Calculated properties

At the ωB97M-V without VV10//ωB97X-D3(BJ) level, gaseous SiCpCl3 (name: trichloro(cyclopentadienyl)silane) (remark: not checked against measurements) shows a mean static electronic polarisability of 17.6 Å3.

At the LAK on r²SCAN geometries level, an O atom (bonded to 3 In; 2.97 Å from the defect) at an O vacancy holding one H (charge +1; as H on metal; the missing O was bonded to 3 In and 1 Zn; nearest metals Zn at 2.0 Å, In at 2.0 Å, In at 2.7 Å, In at 3.1 Å and Ga at 3.3 Å) in non-crystalline InGaZnO4 formed by cooling at 3 kelvin per picosecond (remark: such values missed their lab check; a learned potential made the glass) shows a ¹⁷O quadrupole coupling C_Q (eQV_zz/h) of 3.48 MHz.

At the r²SCAN-D4//ωB97X-D3(BJ) level, the gas-phase dissociative ionization e⁻ + Si(O)MeCl → SiOCl⁺ + CH3 + 2 e⁻ (remark: not checked against measurements) shows a thermochemical threshold E_th(0 K) of 12.80 eV.

According to HSE06, interstitial O (O_{i}) diffusion in beta-SiC (path: the lowest for long-range travel, charge 0) (remark: depends on the cell's size; not checked against measurements) has a lowest principal component of the activation elastic dipole tensor, transition state minus the orientation average of the ground state (positive if the crystal expands) of -10.1 eV, an intermediate principal value of the saddle-point elastic dipole tensor relative to the orientation-averaged ground state (positive = expansive) of 3.6 eV and a ΔP_max, largest principal elastic dipole of the transition state after subtracting the orientation-averaged ground-state dipole (positive for dilatation of the crystal) of 8.3 eV.

At the RPBE//rev-vdW-DF2 level, ring-C6 adsorbed on Si-terminated tetragonal WSi2(112) (ring-C6: a ring of bare carbon atoms) (remark: the same calculation in rev-vdW-DF2 missed its lab check; the surface itself rearranges; a pose that displaces a surface atom is lower) shows an energy of formation from CH4(g) and H2(g) of 13.57 eV.

At the CCSD(T)//PBE0-D3(BJ) level, the gas-phase reaction HfCp(NMe2)3 + HF → HfCpF(NMe2)2 + HNMe2 (remark: not checked against measurements; the reactants first form a complex; the barrier from the reactants' complex may be much higher) shows a Δ‡H (one step, 298 K, from separated reactants) of -45.5 kJ/mol.

According to HSE06, tetragonal (P42/nmc) Hf0.25Zr0.75O2 with Gd on 12.5% of the cation sites and compensating vacancies on 3.12% of the O sites (stress-free, one quasi-random Zr21Hf7Gd4O62 cell) (remark: not checked against measurements; the tetragonal cell is distorted, and is tetragonal only on average) has an average high-frequency dielectric constant ε_∞ of 4.55.

According to r²SCAN+rVV10, the reaction GeH2* → Ge* + H2(g) (elimination from an adsorbed fragment; the group's H leaves with one of its own H atoms) bridging the two atoms of one dimer (Ge and Ge) on Si(001)-(2×1) with first-layer atoms of Ge and all other surface sites capped by H (surface supercell of 2.36 nm²) has a ZPE contribution to the reaction energy, taken to the separated products of -0.13 eV.

According to RPBE on rescaled r²SCAN geometries, a freestanding 1.78 nm thick membrane with (110) surface orientation, made of Mo in Im-3m (8 atomic planes, ordered array of 7.1 H adatoms per nm² on the upper surface, at 300 K, current flow in the [001] direction) (remark: not checked against measurements) has a width-normalized ballistic conductance at ΔE_F = -0.2 eV of 24.7 G₀/nm, a width-normalized ballistic conductance at ΔE_F = -0.1 eV of 25.6 G₀/nm, a width-normalized ballistic conductance at ΔE_F = +0.1 eV of 26.6 G₀/nm and a width-normalized ballistic conductance at ΔE_F = +0.2 eV of 28.4 G₀/nm.

According to rev-vdW-DF2, the bond-breaking step that turns adsorbed Co(CH2CHCH2) into adsorbed Co(CH2CHCH) plus hydrogen adatom on Co/Si-terminated CoSi(100) has a C-H bond length in the transition state (breaking bond) of 1.78 Å, an absolute value of the transition-state imaginary frequency, frozen slab of 593 cm⁻¹, a Q_ads^TS (Bader, net) of -0.52 e and a zero-point energy correction to the forward activation energy of -0.12 eV.

According to r²SCAN, N on O's site in amorphous In-Ga-Zn oxide (In:Ga:Zn = 10:1:1) (at an O site originally bonded to In at 2.09 Å, In at 2.15 Å, In at 2.26 Å, In at 2.42 Å) (remark: a learned potential made the glass; not checked against measurements, and a related check on crystals missed; one site in one model; includes a lasting rearrangement of the glass) has a (-1/+1) charge transition level above the VBM of 0.63 eV.

According to ωB97M-V/SMD//B3LYP-D4, the aqueous oxidation of the Si-H bond of Si(OH)-H on an edge of a ten-atom cage cut from silicon and capped with H, as on a (100) face (a cluster model of silicon) by H2O2 (explicit solvation by 3 extra waters, 1 molar etchant, oxidation in more than one elementary step) (remark: this method missed its lab check) has an in vacuo electronic energy contribution to the free energy of activation at 25 °C of 7.1 kJ/mol, a continuum solvation correction ΔΔG_solv to the free-energy barrier at 25 °C of 52.5 kJ/mol, a ZPE contribution to ΔG‡ at 25 °C of 1.3 kJ/mol, a ΔH‡_thermal (25 °C, excl. ZPE) of -4.3 kJ/mol and an entropic contribution (−TΔS‡) to the Gibbs free energy of activation at 25 °C of 64.4 kJ/mol.

At the r²SCAN level, substitutional Hf in C in Fd-3m (total spin moment of 0 μB in the 0 charge state and 1 μB in the -1 charge state) (remark: one charge would lose its carrier to a band; such values missed their lab check) shows a ΔE_rel at q = 0, initial geometry q = -1 of 0.03 eV, a Huang–Rhys factor in charge state 0, starting from the geometry of charge state -1 of 1.3, an energy of the effective phonon mode at charge 0, 1D configuration coordinate for the 0/-1 transition of 19 meV, a ΔE_rel at q = -1, initial geometry q = 0 of 0.48 eV, a Huang–Rhys factor in charge state -1, starting from the geometry of charge state 0 of 27 and an energy of the effective phonon mode at charge -1, 1D configuration coordinate for the 0/-1 transition of 18 meV.

At the transition-state theory on r²SCAN+rVV10 level, the reaction Si-C + H2 → Si-H + H-C of one molecule with one Si-C bond in hydrogenated amorphous silicon-carbon alloy (a-SiC:H) with 42 at.% H (model composition Si40C44H60) (at one 1.94 Å bond picked for a low transition state, with the attacked Si bonded to 3 C and 1 Si, and the leaving C to 1 H and 3 Si at angles of 105°, 111° and 112° to the bond) (remark: not checked against measurements; the glass is a bond-switching model; other bonds change too; no tunnelling or back reaction) shows a log₁₀(k_0/s⁻¹) at 25 °C, with the zero-point term absorbed into the prefactor k_0 of 13.1, a lg k at 400 °C (rate constant k in s⁻¹, reactant molecule already beside the bond) of 3.3, a log10 per-bond rate (s⁻¹, equilibrated with 1 bar of gas, 400 °C) of -8.8, a log₁₀(k_0/s⁻¹) at 400 °C, with the zero-point term absorbed into the prefactor k_0 of 12.7, a lg k at 900 °C (rate constant k in s⁻¹, reactant molecule already beside the bond) of 7.1 and a log10 per-bond rate (s⁻¹, equilibrated with 1 bar of gas, 900 °C) of -2.3.

According to ωB97M-V/C-PCM//B3LYP-D4, the process HF + Si(SiH3)(OSiH3)3 → SiF(SiH3)(OSiH3)2 + SiH3(OH) in the aqueous phase (1 mol dm⁻³ in pure water, undissociated forms, no explicit solvent) (remark: checked against only a few measurements) has a ΔG_rxn at 25 °C of -24.5 kJ/mol.

At the PBEsol level, polar orthorhombic (Pca21) Hf0.5Zr0.5O2 with Ga on 12.5% of the cation sites and Nb on 12.5% of the cation sites (stress-free, one quasi-random Hf12Zr12Ga4Nb4O64 cell, single domain, axis 1 the long one and 3 along the polarization as counted from fluorite) (remark: not checked against measurements; uncertain, as one strain is very soft; functionals disagree widely) shows a d33 of -2.1 pm/V.